{"compound": "bare (001) surface of monoclinic HfO₂", "system": "Cl atom (bonded to B) of intact adsorbed BCl3, θ = 0.95 nm⁻²", "method": "r2SCAN+rVV10", "remark": "the surface is metastable, as it has a lower form; at best metastable, as a reacted form is lower; a bond of the surface opens", "bond length Cl-B [Å]": 1.78, "height above the adsorbate-free surface's top heavy atom [Å]": 2.7}